Computed values

rVV10 gives hexagonal Y$_2$Cu$_2$Te [#187] a density of electronic states g(E) within roughly 0.4 eV on either side of the Fermi level of 0.645 states/eV per atom. PBEsol gives orthorhombic Hf$_3$Ga$_3$Al$_4$Tl$_2$ [#22] a density of electronic states g(E) within roughly 0.4 eV on either side of the Fermi level of 0.294 states/eV per atom and a ΔE$_{mix}$ vs. I4/mmm HfGaAl$_2$ and I4/mmm HfGaTl$_2$ of 9.851 meV atom⁻¹.